Simulation summary

formula	system	functional	remark	result
amorphous InGaZnO4 of low density (5.53 g/cm³)	Ga atom (bonded to 4 O; 3.45 Å from the defect) at an O vacancy holding two H (charge 0; as two H on metals; the missing O was bonded to 2 In and 1 Zn; nearest metals In at 2.0 Å, Zn at 2.1 Å, In at 2.1 Å, Zn at 3.6 Å and Zn at 3.6 Å)	HSE06 on r2SCAN geometries	such values missed their lab check; a learned potential made the glass	gallium-71 quadrupolar coupling C_Q 18.0 MHz
amorphous Ga$_2$O$_3$ (a-Ga$_2$O$_3$)	Ga atom (bonded to 6 O; 3.47 Å from the defect) at an O vacancy holding one H (charge -1; as H on metal; the missing O was bonded to 3 Ga; nearest metals Ga at 1.3 Å, Ga at 1.6 Å, Ga at 2.6 Å, Ga at 3.5 Å and Ga at 3.5 Å)	LAK on r2SCAN geometries	such values missed their lab check; a learned potential made the glass; metals trap two of the electrons, and in HSE06 such forms are almost never as stable as charge +1	gallium-71 quadrupolar coupling C_Q -7.6 MHz
amorphous indium gallium zinc oxide with an atomic ratio of In:Ga:Zn = 1:3:2	Ga atom (bonded to 4 O; 3.14 Å from the defect) at an O vacancy holding two H (charge 0; as two H on metals; the missing O was bonded to 1 In, 1 Ga and 2 Zn; nearest metals Zn at 1.7 Å, Ga at 1.9 Å, Zn at 2.3 Å, In at 2.4 Å and Zn at 3.5 Å)	r2SCAN meta-GGA	such values missed their lab check; a learned potential made the glass	gallium-71 quadrupolar coupling C_Q 17.2 MHz; η$_Q$ 0.42